First-principles data

Crystal & Method & Remark & Result \\
\hline
the reaction CH2OH* → CHOH* + H* on N/Ti-terminated TiN(100) & harmonic transition-state theory on RPBE//rev-vdW-DF2 & - & log10 of the rate constant of the forward reaction in s⁻¹ at 200 °C -6.2; log10 of the rate constant of the forward reaction in s⁻¹ at 300 °C -3.0; log10 of the rate constant of the forward reaction in s⁻¹ at 400 °C -0.7; log10 of the backward rate constant in site⁻¹ s⁻¹ at 300 °C and unit coverages 8.0 \\
reaction Ti(CH3)CpCl2* + H* → TiCpCl2* + CH4* on Al-terminated γ-TiAl(110) & harmonic transition-state theory on optB88-vdW//rev-vdW-DF2 & the same calculation in rev-vdW-DF2 missed its lab check on barriers; the barrier may be far too high, as the path may not begin at the reactant's lowest pose & log10 of the forward rate constant in s⁻¹ at 200 °C, per site at unit coverages -2.6; log10 of the forward rate constant in s⁻¹ at 300 °C, per site at unit coverages 0.2; log10 of the forward rate constant in s⁻¹ at 400 °C, per site at unit coverages 2.2; log10 of the backward rate constant in site⁻¹ s⁻¹ at 300 °C and unit coverages -7.7 \\
the reaction CH3C(O)NCH2* + O* → CH3C(O)NCH* + OH* on Ru(0001) & harmonic transition-state theory on RPBE//rev-vdW-DF2 & - & log10 of the forward rate constant in s⁻¹ at 200 °C, per site at unit coverages -3.1; log10 of the forward rate constant in s⁻¹ at 300 °C, per site at unit coverages -0.3; log10 of the forward rate constant in s⁻¹ at 400 °C, per site at unit coverages 1.8; log10 of the backward rate constant in site⁻¹ s⁻¹ at 300 °C and unit coverages 5.1 \\
H elimination from the CH$_3$CH(CH$_2$)CH$_3$ ligand of Ti(CH$_3$CH(CH$_2$)CH$_3$)F$_3$* to give Ti(CH$_3$C(CH$_2$)CH$_3$)F$_3$* and H* on Al-terminated Al$_3$Ti(110) & harmonic transition-state theory on r2SCAN+rVV10//rev-vdW-DF2 & the same calculation in rev-vdW-DF2 missed its lab check on barriers; the barrier may be too low, as DFT didn't follow the whole path & log10 of the rate constant of the forward reaction in s⁻¹ at 200 °C 8.3; log10 of the rate constant of the forward reaction in s⁻¹ at 300 °C 9.0; log10 of the rate constant of the forward reaction in s⁻¹ at 400 °C 9.6; log10 of the backward rate constant in site⁻¹ s⁻¹ at 300 °C and unit coverages 13.1 \\